Simulation summary

Task: estimate the DFT-r2SCAN result for BaPbTeO6 (P312).
Answer: bulk/shear modulus ratio 2.45, P-wave velocity VP 4.54 km s⁻¹, transverse acoustic velocity 2.34 km s⁻¹, Debye velocity 2.62 km s⁻¹, Debye temperature 305 K and minimum lattice contribution to the thermal conductivity 0.79 W/(m·K)

Q: What does r2SCAN+rVV10 give for Sr2GaAlSe5 (Cmc21)?
A: The energy offset between the first and second valence bands is 0.00 eV.

Task: estimate the DFT-r2SCAN result for Hf2Cr2Si2C (C2/m).
Answer: Vzz(Hf) 4.86 ×10²¹ V/m², EFG asymmetry (Hf) 0.99, Hf NQCC (absolute value) 396 MHz, maximum hafnium nuclear quadrupole resonance (NQR) frequency 75.9 MHz, Vzz(Cr) -3.97 ×10²¹ V/m² and EFG asymmetry (Cr) 0.89

Q: What does DFT-r2SCAN give for FeNi4Pt (C2/m)?
A: The shortest Ni–Ni bond length is 2.48 Å, the nearest-neighbour Fe–Ni distance is 2.50 Å and the nearest-neighbour Ni–Pt distance is 2.55 Å.

Task: estimate the DFT-r2SCAN result for PbZrO4 (I41/a).
Answer: energy offset between the first and second valence bands 0.08 eV

Task: estimate the DFT-r2SCAN result for CaPtCuSi2 (I-4m2) (remark: metallic, and in good metals electrons carry most of the heat).
Answer: bulk/shear modulus ratio 2.19, P-wave velocity VP 5.20 km s⁻¹, transverse acoustic velocity 2.77 km s⁻¹, Debye velocity 3.09 km s⁻¹, Debye temperature 360 K and minimum lattice contribution to the thermal conductivity 0.91 W/(m·K)

Q: What does r2SCAN+rVV10 give for Cs3Cu2HgCl9 (P-3m1)?
A: The density of states at the Fermi level with spin-orbit coupling is 0.13 per eV per atom.

Q: What does DFT-HSE06 give for RbCoRhS3 (P21/m)?
A: The theoretical band gap Eg is 2.16 eV.